Simulation summary

DFT-r2SCAN run on amorphous InGaZnO4 (cooled at 270 K/ps), 11 non-hydroxyl O atoms (those within 4 Å of the defect) at interstitial H (charge +1; as a hydroxyl; nearest metals Zn at 2.2 Å, Ga at 2.4 Å, Zn at 2.6 Å, Zn at 2.7 Å and In at 2.7 Å) (remark: not checked against measurements; a learned potential made the glass; without the cell's charged background, about 0.2 eV higher per unit of positive charge) finished: average initial-state O 1s BE shift vs. the same atoms in the defect-free cell = 0.09 eV
DFT-r2SCAN run on amorphous In-Ga-Zn-O (In:Ga:Zn = 4:1:1), 12 O atoms (those within 4 Å of the defect) at an O vacancy (charge +2; the missing O was bonded to 2 In, 1 Ga and 1 Zn; nearest metals Ga at 2.3 Å, In at 2.3 Å, In at 2.5 Å, Zn at 2.7 Å and In at 3.6 Å) (remark: not checked against measurements; a learned potential made the glass; includes a lasting rearrangement of the glass; without the cell's charged background, about 0.2 eV higher per unit of positive charge) finished: average initial-state O 1s BE shift vs. the same atoms in the defect-free cell = 0.16 eV
DFT-r2SCAN run on amorphous Ga2O3 (a-Ga2O3), 13 O atoms (those within 4 Å of the defect) at an O vacancy holding one H (charge +1; as H on metal; the missing O was bonded to 4 Ga; nearest metals Ga at 1.8 Å, Ga at 2.1 Å, Ga at 2.2 Å, Ga at 2.3 Å and Ga at 3.4 Å) (remark: not checked against measurements; a learned potential made the glass; without the cell's charged background, about 0.2 eV higher per unit of positive charge) finished: average initial-state O 1s BE shift vs. the same atoms in the defect-free cell = 0.23 eV
DFT-r2SCAN run on amorphous In-Ga-Zn-O (In:Ga:Zn = 2:2:1), 10 non-hydroxyl O atoms (those within 4 Å of the defect) at interstitial H (charge -1; as a hydroxyl; nearest metals Ga at 2.3 Å, In at 2.6 Å, In at 2.7 Å, Ga at 2.7 Å and In at 2.9 Å) (remark: not checked against measurements; a learned potential made the glass; the structure isn't a minimum in HSE06; metals trap two of the electrons, and in HSE06 such forms are almost never as stable as charge +1; without the cell's charged background, about 0.2 eV higher per unit of positive charge) finished: average initial-state O 1s BE shift vs. the same atoms in the defect-free cell = 0.02 eV
DFT-r2SCAN run on amorphous In-Ga-Zn-O (In:Ga:Zn = 1:1:2), 11 O atoms (those within 4 Å of the defect) at an O vacancy (charge +2; the missing O was bonded to 1 In, 1 Ga and 2 Zn; nearest metals Zn at 1.7 Å, In at 2.3 Å, Ga at 2.5 Å, Zn at 3.1 Å and Zn at 3.3 Å) (remark: not checked against measurements; a learned potential made the glass; includes a lasting rearrangement of the glass; without the cell's charged background, about 0.2 eV higher per unit of positive charge) finished: average initial-state O 1s BE shift vs. the same atoms in the defect-free cell = 0.32 eV
DFT-r2SCAN run on amorphous In-Ga-Zn-O (In:Ga:Zn = 1:4:1), 15 O atoms (those within 4 Å of the defect) at an O vacancy holding one H (charge -1; as H on metal; the missing O was bonded to 1 In and 2 Ga; nearest metals Ga at 1.5 Å, In at 1.6 Å, Ga at 2.3 Å, Ga at 3.3 Å and Zn at 3.6 Å) (remark: not checked against measurements; a learned potential made the glass; metals trap two of the electrons, and in HSE06 such forms are almost never as stable as charge +1; without the cell's charged background, about 0.2 eV higher per unit of positive charge) finished: average initial-state O 1s BE shift vs. the same atoms in the defect-free cell = -0.13 eV
DFT-r2SCAN run on amorphous Ga-Zn oxide (Ga:Zn = 1:5), 15 O atoms (those within 4 Å of the defect) at an O vacancy holding one H (charge -1; as H on metal; the missing O was bonded to 4 Zn; nearest metals Zn at 1.4 Å, Zn at 1.6 Å, Zn at 1.8 Å, Zn at 2.2 Å and Zn at 3.6 Å) (remark: not checked against measurements; a learned potential made the glass; metals trap two of the electrons, and in HSE06 such forms are almost never as stable as charge +1; without the cell's charged background, about 0.2 eV higher per unit of positive charge) finished: average initial-state O 1s BE shift vs. the same atoms in the defect-free cell = -0.09 eV
PBEsol on HSE06 geometries run on HfO2 on SiO2/Si(110), model's 4 O atoms bonded to one Hf and one Si in the amorphous SiO2 on the channel's upper face in a stack (remark: atoms' shifts narrowly missed their lab check; one small model of the interface) finished: average initial-state O 1s BE shift vs. the mean BE inside a-SiO2 on the channel's top face = -0.55 eV, minimum initial-state O 1s BE shift vs. the mean BE inside a-SiO2 on the channel's top face = -0.92 eV, maximum O 1s BE shift without core-hole relaxation, w.r.t. the mean inside the a-SiO2 on the channel's top side = -0.36 eV
DFT-r2SCAN run on amorphous In-Ga-Zn-O (In:Ga:Zn = 3:1:1), 14 non-hydroxyl O atoms (those within 4 Å of the defect) at interstitial H (charge +1; as a hydroxyl; nearest metals In at 2.6 Å, Zn at 2.7 Å, In at 2.7 Å, Ga at 2.7 Å and In at 2.8 Å) (remark: not checked against measurements; a learned potential made the glass; without the cell's charged background, about 0.2 eV higher per unit of positive charge) finished: average initial-state O 1s BE shift vs. the same atoms in the defect-free cell = 0.12 eV
DFT-r2SCAN run on amorphous Ga-Zn-O with Ga:Zn = 5:1, 14 non-hydroxyl O atoms (those within 4 Å of the defect) at interstitial H (charge +1; as a hydroxyl; nearest metals Ga at 2.5 Å, Zn at 2.6 Å, Ga at 2.8 Å, Ga at 3.4 Å and Zn at 3.5 Å) (remark: not checked against measurements; a learned potential made the glass; includes a lasting rearrangement of the glass; without the cell's charged background, about 0.2 eV higher per unit of positive charge) finished: average initial-state O 1s BE shift vs. the same atoms in the defect-free cell = 0.04 eV
DFT-r2SCAN run on amorphous In-Ga-Zn-O (In:Ga:Zn = 1:3:6), 11 O atoms (those within 4 Å of the defect) at interstitial H (charge -1; as H on metal; nearest metals Ga at 1.6 Å, Zn at 1.9 Å, Zn at 2.6 Å, Ga at 2.7 Å and Ga at 3.1 Å) (remark: not checked against measurements; a learned potential made the glass; usually not the lowest form at this charge; without the cell's charged background, about 0.2 eV higher per unit of positive charge) finished: average initial-state O 1s BE shift vs. the same atoms in the defect-free cell = -0.17 eV
DFT-r2SCAN run on amorphous In-Ga-Zn oxide (In:Ga:Zn = 4:2:3), 12 non-hydroxyl O atoms (those within 4 Å of the defect) at interstitial H (charge +1; as a hydroxyl; nearest metals Ga at 2.4 Å, In at 2.7 Å, Ga at 2.8 Å, In at 2.8 Å and In at 2.8 Å) (remark: not checked against measurements; a learned potential made the glass; without the cell's charged background, about 0.2 eV higher per unit of positive charge) finished: average initial-state O 1s BE shift vs. the same atoms in the defect-free cell = 0.18 eV